Simulation summary

According to PBEsol, tetragonal LuFe2CoC [P4/mmm] (remark: doubtful: the cell is unstable against strain in DFT) has a c44 of 92.17 GPa, a Poisson's ratio νH in the Hill approximation of 0.294, an aggregate compressional wave velocity VP of 5.715 km/s, a transverse acoustic velocity vT in polycrystalline form of 3.088 km/s and a θD from elastic constants of 457.2 K. At the r2SCAN level, rhombohedral La2FeNiO6 [R-3] (remark: doubtful: the run may have ended in a false, metastable or unconverged electronic or spin state) shows a volumetric mass density of 7.102 g cm⁻³, an average nearest-neighbor distance ⟨dNN⟩ of 2.014 angstrom, a cell parameter a of 5.484 angstrom, a cell length c of 13.15 angstrom and a ⟨dNN⟩ (Ni site, 6-fold coordination) of 2.005 angstrom. At the BEEF-vdW level, BiTaS4 [P2/m] (remark: doubtful: the gap is so narrow that the bands may be crossed or inverted) shows a calculated lowest direct band-gap energy E_dir of 0.030 eV. At the HSE06 level, trigonal Sr3NiBi2O9 [P-3m1] shows a formation energy per atom of -1.65 eV atom⁻¹. According to r2SCAN, orthorhombic Zr2VGe6 [C222] has a volumetric mass density of 7.297 g cm⁻³, an average nearest-neighbor distance ⟨dNN⟩ of 2.670 angstrom, a cell parameter a of 5.019 angstrom, a lattice parameter b of 8.793 angstrom, a cell length c of 6.901 angstrom and a ⟨dNN⟩ (V site, 10-fold coordination) of 2.807 angstrom. According to rev-vdW-DF2, trigonal NbMo2S4Se2 [P3m1] has an average volume per atom of 19.7 A^3/atom. At the BEEF-vdW level, hexagonal Ni3GeTe2 [P63/mmc] shows an electronic DOS in a window of about ±0.4 eV centered on the Fermi energy of 0.616 states/eV per atom. At the rev-vdW-DF2 level, hexagonal PtAg5 [P-62m] shows an electronic DOS in a window of about ±0.2 eV centered on the Fermi energy of 0.310 states/eV per atom.